{"compound": "perovskite CaTiO3 (121)", "space_group": "Pnma", "method": "r2SCAN meta-GGA", "surface energy γ [J/m^2]": 1.2}
{"compound": "NaCd3O4", "space_group": "Cmmm", "method": "r2SCAN meta-GGA", "formation energy per atom [eV per atom]": -1.2}
{"compound": "BaSrMo2O6", "space_group": "P4/mmm", "method": "r2SCAN meta-GGA", "calculated energy band gap [eV]": 0.0}
{"compound": "Mg2MnNb2O8", "space_group": "C2/c", "method": "r2SCAN+U, with HSE06's ε∞", "total (electronic + ionic) dielectric constant": 16}